Calculated properties

Cu2O(100) with 5.6 bridging OH per nm² (a model of copper's native oxide), reaction H2 → H* + H*, 1.43 nm² cell, gas at 10 Pa by transition-state theory on HSE06-D3(BJ)//r2SCAN+rVV10 (remark: r2SCAN+rVV10 missed its lab check on barriers; a higher saddle may lie on the way; a lower path may exist; the product can fall back, so it assumes a further step that takes 1 s; with estimated vibrations) => common logarithm of the net per-site reaction rate in s⁻¹ at 150 °C, competition from other reactions ignored -15.5, common logarithm of the net per-site reaction rate in s⁻¹ at 250 °C, competition from other reactions ignored -12.8, common logarithm of the net per-site reaction rate in s⁻¹ at 350 °C, competition from other reactions ignored -12.6, common logarithm of the net per-site reaction rate in s⁻¹ at 450 °C, competition from other reactions ignored -12.5
wurtzite CoO(0001) with 5.7 bridging OH per nm² (a model of native cobalt oxide), reaction Mo(NMe2)4 → Mo(NMe2)3* + NMe2* (with further changes of bonds; Mo(NMe2)4 = tetrakis(dimethylamido)molybdenum), A = 1.40 nm², P = 10 Pa by transition-state theory on HSE06-D3(BJ)//r2SCAN+rVV10 (remark: r2SCAN+rVV10 missed its lab check on sticking probabilities; an electron probably moves on adsorption; includes a rearrangement of the surface; other bonds change too; the product can fall back, so it assumes a further step that takes 1 s; with estimated vibrations) => common logarithm of the net per-site reaction rate in s⁻¹ at 150 °C, competition from other reactions ignored -0.2, common logarithm of the net per-site reaction rate in s⁻¹ at 250 °C, competition from other reactions ignored -3.4, common logarithm of the net per-site reaction rate in s⁻¹ at 350 °C, competition from other reactions ignored -5.7, common logarithm of the net per-site reaction rate in s⁻¹ at 450 °C, competition from other reactions ignored -7.4
amorphous Al₂O₃ surface with an OH density of 7.2 nm⁻², reaction SiMe3(OMe) → SiMe3* + OMe* (SiMe3(OMe) = methoxytrimethylsilane), A = 1.11 nm², P = 10 Pa by transition-state theory on HSE06-D3(BJ)//r2SCAN+rVV10 (remark: r2SCAN+rVV10 missed its lab check on sticking probabilities; one patch of a glass that a learned potential made; the product can fall back, so it assumes a further step that takes 1 s; the product is barely a minimum; the slab has a lower form; with estimated vibrations) => common logarithm of the net per-site reaction rate in s⁻¹ at 150 °C, competition from other reactions ignored -14.8, common logarithm of the net per-site reaction rate in s⁻¹ at 250 °C, competition from other reactions ignored -14.9, common logarithm of the net per-site reaction rate in s⁻¹ at 350 °C, competition from other reactions ignored -15.0, common logarithm of the net per-site reaction rate in s⁻¹ at 450 °C, competition from other reactions ignored -15.0
amorphous HfO₂ surface with an OH density of 6.7 nm⁻², reaction HfCl4 → HfCl3* + Cl* at a full inhibitor layer of bis(dimethylamino)dimethylsilane (bound by SiMe2(NMe2)2 + H* → SiC4H12N* + C2H7N; 1.7 per nm²), A = 1.19 nm², P = 10 Pa by transition-state theory on ωB97M-V//r2SCAN+rVV10 (remark: not checked against measurements; includes a rearrangement of the surface; one patch of a glass that a learned potential made; the product can fall back, so it assumes a further step that takes 1 s; with estimated vibrations) => common logarithm of the net per-site reaction rate in s⁻¹ at 150 °C, competition from other reactions ignored -11.7, common logarithm of the net per-site reaction rate in s⁻¹ at 250 °C, competition from other reactions ignored -9.2, common logarithm of the net per-site reaction rate in s⁻¹ at 350 °C, competition from other reactions ignored -7.6
clean TiN(100) surface, reaction [C2H3O2]* + Mo(cht)(CO)3 → [C2H3O2]Mo(cht)(CO)2* + CO (Mo(cht)(CO)3 = tricarbonyl(cycloheptatriene)molybdenum) at a full inhibitor layer of acetic acid (bound by AcOH → C2H3O2* + ½ H2; 5.6 per nm²), less one molecule per cell,, A = 1.78 nm², P = 10 Pa by transition-state theory on r2SCAN+rVV10 (remark: not checked against measurements; a spectator ligand has slipped on or left its metal; an unconfirmed saddle; with estimated vibrations) => common logarithm of the net per-site reaction rate in s⁻¹ at 150 °C, competition from other reactions ignored -19.6, common logarithm of the net per-site reaction rate in s⁻¹ at 250 °C, competition from other reactions ignored -16.5, common logarithm of the net per-site reaction rate in s⁻¹ at 350 °C, competition from other reactions ignored -14.3
bare (110) face of molybdenum, reaction Mo(NtBu)2(NMe2)2 → Mo(NtBu)(NMe2)2* + NtBu* (Mo(NtBu)2(NMe2)2 = bis(tert-butylimido)bis(dimethylamido)molybdenum) at a full inhibitor layer of butanal (bound by butanal → C4H7O* + ½ H2; 5.9 per nm²), A = 1.54 nm², P = 10 Pa by transition-state theory on rev-vdW-DF2//r2SCAN+rVV10 (remark: not checked against measurements; a structure isn't fully relaxed; a surface atom is drawn up, over an unknown barrier; from a constrained structure, not a true saddle; its electronic state is in doubt; the final products' energy is unknown; the inhibitors move aside, over an unknown barrier; with estimated vibrations) => common logarithm of the net per-site reaction rate in s⁻¹ at 150 °C, competition from other reactions ignored -74.5, common logarithm of the net per-site reaction rate in s⁻¹ at 250 °C, competition from other reactions ignored -61.5, common logarithm of the net per-site reaction rate in s⁻¹ at 350 °C, competition from other reactions ignored -52.6
OH- and NH-terminated β-Si₃N₄(0001) (6.0 OH/nm², 6.0 NH/nm²), reaction O-H* + Ru(cymene)(chd) → O-Ru(cymene)(chd·H)* (Ru(cymene)(chd) = (1,3-cyclohexadiene)(p-cymene)ruthenium), A = 1.50 nm², P = 10 Pa by transition-state theory on rev-vdW-DF2//r2SCAN+rVV10 (remark: this method missed its lab check on sticking probabilities; a lower path may exist; the product can fall back, so it assumes a further step that takes 1 s; the slab has a lower form) => common logarithm of the net per-site reaction rate in s⁻¹ at 150 °C, competition from other reactions ignored -15.0, common logarithm of the net per-site reaction rate in s⁻¹ at 250 °C, competition from other reactions ignored -15.3, common logarithm of the net per-site reaction rate in s⁻¹ at 350 °C, competition from other reactions ignored -15.4, common logarithm of the net per-site reaction rate in s⁻¹ at 450 °C, competition from other reactions ignored -15.6
amorphous Ta2O5 with 4.7 OH per nm², reaction [C2H5O]* + MoO2Cl2 → Cl* + [C2H5O]MoO2Cl at a full inhibitor layer of ethanol (bound by EtOH + OH* → C2H5O* + H2O; 4.7 per nm²), less one molecule per cell,, 1.27 nm² cell, gas at 10 Pa by transition-state theory on optB88-vdW//r2SCAN+rVV10 (remark: not checked against measurements; in the adsorbed product the ligand only bridges to the surface; no saddle was found; one patch of a glass that a learned potential made; the products lie above the transition state; the slab has a lower form; with estimated vibrations) => common logarithm of the net per-site reaction rate in s⁻¹ at 250 °C, competition from other reactions ignored 3.6, common logarithm of the net per-site reaction rate in s⁻¹ at 400 °C, competition from other reactions ignored 3.7, common logarithm of the net per-site reaction rate in s⁻¹ at 550 °C, competition from other reactions ignored 3.4
methyl-terminated amorphous SiO₂ with residual OH (2.8 Si-CH₃ and 1.4 OH per nm²), a model of SiOCH, reaction O-H* + MoCl5 → O-MoCl4* + HCl at a full inhibitor layer of butylphosphonic acid (bound by BuPO3H2 + OH* → PC4H10O3* + H2O; 0.7 per nm²), A = 1.45 nm², P = 10 Pa by transition-state theory on rev-vdW-DF2//r2SCAN+rVV10 (remark: not checked against measurements; one patch of a glass that a learned potential made; the slab may have a lower form; with estimated vibrations) => common logarithm of the net per-site reaction rate in s⁻¹ at 250 °C, competition from other reactions ignored -15.9, common logarithm of the net per-site reaction rate in s⁻¹ at 400 °C, competition from other reactions ignored -12.6, common logarithm of the net per-site reaction rate in s⁻¹ at 550 °C, competition from other reactions ignored -10.4
bare (111) face of copper, reaction Ru(tmm)(CO)3 → Ru(tmm)(CO)2* + CO* (Ru(tmm)(CO)3 = tricarbonyl(trimethylenemethane)ruthenium) at a full inhibitor layer of pivalic acid (bound by tBuCOOH → C5H9O2* + ½ H2; 3.4 per nm²), less one molecule per cell,, A = 1.48 nm², P = 10 Pa by transition-state theory on optB88-vdW//r2SCAN+rVV10 (remark: not checked against measurements; an unconfirmed saddle; the inhibitors move aside, over an unknown barrier; the product can fall back, so it assumes a further step that takes 1 s; with estimated vibrations) => common logarithm of the net per-site reaction rate in s⁻¹ at 150 °C, competition from other reactions ignored -4.3, common logarithm of the net per-site reaction rate in s⁻¹ at 250 °C, competition from other reactions ignored -6.0, common logarithm of the net per-site reaction rate in s⁻¹ at 350 °C, competition from other reactions ignored -7.1
bare (110) face of tungsten, reaction [C6H13S]* + Hf(NMe2)4 → NMe2* + [C6H13S]Hf(NMe2)3 (Hf(NMe2)4 = tetrakis(dimethylamido)hafnium) at a full inhibitor layer of hexanethiol (bound by HexSH → C6H13S* + ½ H2; 6.1 per nm²), A = 1.48 nm², P = 10 Pa by transition-state theory on rev-vdW-DF2//r2SCAN+rVV10 (remark: not checked against measurements; from a constrained structure, not a true saddle; the final products' energy is unknown; with estimated vibrations) => common logarithm of the net per-site reaction rate in s⁻¹ at 150 °C, competition from other reactions ignored -144.8, common logarithm of the net per-site reaction rate in s⁻¹ at 250 °C, competition from other reactions ignored -118.5, common logarithm of the net per-site reaction rate in s⁻¹ at 350 °C, competition from other reactions ignored -100.5
bare Ru(0001), reaction SiMe2(C2H4CF3)(NMe2) → C7H15F3NSi* + H* (by C-H scission; SiMe2(C2H4CF3)(NMe2) = (dimethylamino)dimethyl(3,3,3-trifluoropropyl)silane), 1.01 nm² cell, gas at 10 Pa by transition-state theory on rev-vdW-DF2//r2SCAN+rVV10 (remark: this method missed its lab check on sticking probabilities; assumes that the H is carried off; crowded by its periodic images) => common logarithm of the net per-site reaction rate in s⁻¹ at 150 °C, competition from other reactions ignored 4.3, common logarithm of the net per-site reaction rate in s⁻¹ at 250 °C, competition from other reactions ignored 4.2, common logarithm of the net per-site reaction rate in s⁻¹ at 350 °C, competition from other reactions ignored 4.0, common logarithm of the net per-site reaction rate in s⁻¹ at 450 °C, competition from other reactions ignored 3.4
AlN(0001), with NH2 on three in four of the top Al atoms and NH3 on the rest, reaction Hacac → C5H7O2* + H* (Hacac = acetylacetone (enol)), 1.00 nm² cell, gas at 10 Pa by transition-state theory on rev-vdW-DF2//r2SCAN+rVV10 (remark: this method missed its lab check on sticking probabilities; from a constrained structure, not a true saddle; the polar slab has an unscreened field; the product can fall back, so it assumes a further step that takes 1 s; with estimated vibrations) => common logarithm of the net per-site reaction rate in s⁻¹ at 150 °C, competition from other reactions ignored -8.3, common logarithm of the net per-site reaction rate in s⁻¹ at 250 °C, competition from other reactions ignored -9.2, common logarithm of the net per-site reaction rate in s⁻¹ at 350 °C, competition from other reactions ignored -9.8, common logarithm of the net per-site reaction rate in s⁻¹ at 450 °C, competition from other reactions ignored -10.2